First-principles data

crystal	functional	remark	result
Pa-3 PdAs2(111) on R-3m GeSb2Te4(0001)	r2SCAN+rVV10	-	shortest interatomic distance across the interface 2.66 Å; interface dipole barrier 0.15 eV
monoclinic Co2Al9(011)/tetragonal CaCrO4(110) stack	r2SCAN+rVV10 with HSE06 band edges	this method failed a lab check: a barrier's change between two metals on one substrate	n-type Schottky barrier height 0.27 eV; p-type Schottky barrier height 3.28 eV
cubic YPd3(100)/tetragonal MgSb2O6(100) stack	r2SCAN+rVV10 with HSE06 band edges	this method failed a lab check: a barrier's change between two metals on one substrate	n-type Schottky barrier height 0.05 eV; p-type Schottky barrier height 3.22 eV
tetragonal HgCdTe2(100) [zincblende (110)]/orthorhombic InS(010)	r2SCAN+rVV10 with HSE06 band edges	-	valence-band offset (film minus the substrate) 0.67 eV; conduction-band offset (film minus the substrate) -0.79 eV
Mo0.25W0.75S2 on SiH	r2SCAN+rVV10 with HSE06 band edges	-	conduction-band offset (top layer minus the bottom layer) -1.283 eV
MgEr/Si(110) Schottky contact	DFT (r2SCAN)	-	specific interface energy γi -0.78 J/m²
MoIr/O-terminated diamond(100) Schottky contact	r2SCAN with HSE06 band edges	this method failed its lab check	n-type Schottky barrier height 2.52 eV; p-type Schottky barrier height 2.78 eV
monolayer Bi2Te3 stacked on monolayer PbI2	r2SCAN+rVV10 with HSE06 band edges	this method failed a lab check: barrier for holes	valence-band offset (bottom layer minus the top layer) -1.194 eV
Ir2Si/Si(110) Schottky contact, with F segregated at the interface	r2SCAN with HSE06 band edges	this method failed its lab check	n-type Schottky barrier height 0.71 eV; p-type Schottky barrier height 0.41 eV
crystalline HfTiC2 on amorphous Al2O3 with 2 O/nm² between them	DFT (r2SCAN)	a learned potential made the glass; this method failed its lab check	metal gate effective work function 3.740 eV
a-Y0.9La0.1O1.5/4H-SiC interface	r2SCAN with hybrid band edges	a learned potential made the glass	valence-band offset (semiconductor minus the insulator) 2.512 eV
tetragonal TiAl(110)/orthorhombic La2TiO5(010) stack	r2SCAN+rVV10	-	shortest interatomic distance across the interface 1.91 Å; interface dipole barrier 2.55 eV
Pd2As/3C-SiC(110) Schottky contact	DFT (r2SCAN)	-	specific interface energy γi 1.77 J/m²
Hf2Si on BAs(001)	DFT (r2SCAN)	-	specific interface energy γi 1.00 J/m²
Ti3Pd5/3C-SiC(100) Schottky contact	r2SCAN with HSE06 band edges	this method failed its lab check	n-type Schottky barrier height 0.37 eV; p-type Schottky barrier height 1.86 eV
P42/mnm IrO2(101) on Fm-3m Li2O(111)	r2SCAN+rVV10 with HSE06 band edges	this method failed a lab check: a barrier's change between two metals on one substrate	n-type Schottky barrier height 4.43 eV; p-type Schottky barrier height 2.24 eV